Compound & Case & Theory & Remark & Result \\
\hline
amorphous fluorinated silicon oxide (SiOF) with 7 at.% fluorine (simulation cell Si$_{36}$F$_{8}$O$_{68}$) & reaction Si-O + HBr → Si-Br + H-O of one molecule with one Si-O bond, one typical bond, r = 1.62 Å, θ(Si–O–Si) = 150°, nearest neighbors of attacked Si: 4 O, of leaving O: 2 Si & PBE0-D3(BJ) on r2SCAN+rVV10 geometries & the same calculation in r2SCAN+rVV10 missed its lab check on reaction energies; the glass is a bond-switching model & reaction energy ΔE referenced to the isolated molecule and the bare glass, negative if favorable 1.05 eV \\
clean monoclinic ZrO$_{2}$(001) surface & etch step (*Cl)3(*O)(*OH)ZrCl → the surface without it + ZrCl4(g) (ZrCl4 leaving; once the site has reacted with 4 HCl), 1.07 nm² surface cell & HSE06-D3(BJ)//r2SCAN+rVV10 & not checked against measurements; the surface is metastable, as it has a lower form & reaction energy E$_{rxn}$ with the separated products as the final state 3.03 eV \\
hydroxylated m-HfO$_{2}$($\bar{1}$11) with 2.3 terminal and 2.3 bridging OH per nm² & reaction O-H* + AlBr3 → O-AlBr2* + HBr (first ligand exchange), 1.31 nm² supercell & rev-vdW-DF2//r2SCAN+rVV10 & not checked against measurements; other bonds change too & overall reaction energy ΔE (isolated reactants → isolated products) -1.78 eV \\
Pt(111) clean surface & reaction SiHMe3 → SiMe3* + H* (dissociative adsorption), 1.07 nm² surface cell & rev-vdW-DF2//r2SCAN+rVV10 & not checked against measurements; its electronic state is in doubt & energy of reaction, from isolated reactants to product -1.91 eV; energy change from the separated reactants to the product, at the best site located -2.01 eV \\
AlClI* → AlI* + Cl* step on the (001) face of Al/Cu-terminated η2-CuAl, indexed with b < c < a & - & optB88-vdW//rev-vdW-DF2 & this method puts whole depositions too far uphill & reaction energy with each species adsorbed separately -0.11 eV \\
the reaction SiN(CH3)2* → N(CH3)2* + Si* on Co/Si-terminated CoSi2(110) & - & rev-vdW-DF2 & not checked against measurements & reaction energy with each species adsorbed separately 0.08 eV \\
Mo(NH$_{3}$)Br* → Mo(HBr)(NH$_{2}$)* on the Mo/N-terminated β-Mo$_{2}$N(001) surface & - & r2SCAN+rVV10//rev-vdW-DF2 & this method puts whole depositions too far uphill & reaction energy with each species adsorbed separately 1.76 eV \\
fluorine-passivated β-Ga$_{2}$O$_{3}$(010) with 11.6 fluorine atoms per nm² & ligand transfer F* + AlCl(CH3)2 → Cl* + AlF(CH3)2, which hands Cl to a top Ga atom (originally bonded to 3 F and 2 O), 1.37 nm² surface cell & rev-vdW-DF2//r2SCAN+rVV10 & not checked against measurements; the ligand ends on another atom; the surface is metastable, as it has a lower form & reaction energy from the strongest-bound state located to the separated products 2.17 eV \\
Rh(CH$_{2}$CHCH$_{2}$)$_{2}$* fragmentation step giving Rh(CH$_{2}$CHCH$_{2}$)* + CH$_{2}$CHCH$_{2}$* on an Rh(100) slab & - & optB88-vdW//rev-vdW-DF2 & this method puts whole depositions too far uphill & reaction energy with each species adsorbed separately -0.14 eV \\
amorphous LaAlO3 & reaction La-O + H2 → La-H + H-O of one molecule with one La-O bond, lowest found in a search over such bonds & PBE0-D3(BJ) on r2SCAN+rVV10 geometries & the same calculation in r2SCAN+rVV10 missed its lab check on reaction energies; a learned potential made the glass; the search is unsure in glasses with a metal; the attacked bond doesn't fully break & reaction energy ΔE referenced to the isolated molecule and the bare glass, negative if favorable -0.43 eV \\
reaction Ni(CH3N(CH3)CH2CHN(CH3)CH3)Cl2* → NiCl2* + CH3N(CH3)CH2CHN(CH3)CH3* on Ni/Si-terminated NiSi(010) (axes b < a < c) & - & RPBE//rev-vdW-DF2 & this method puts whole depositions too far uphill; may include a sideways shift of the top layer, which this method favours & reaction energy with each species adsorbed separately -1.00 eV \\
the reaction MoO(OH)Cl2* → MoOCl2* + OH* on Mo/Si-terminated tetragonal MoSi2(110) & - & r2SCAN+rVV10//rev-vdW-DF2 & this method puts whole depositions too far uphill & reaction energy with each species adsorbed separately -0.02 eV \\